Simulation summary

Compound & Space group & Case & Functional & Calculated band gap [eV] \\
\hline
(100) Ag$_3$PSe$_4$ surface & Pmn2$_1$, no. 31 & 7.8 Å thick film & HLE17 & 1.84 \\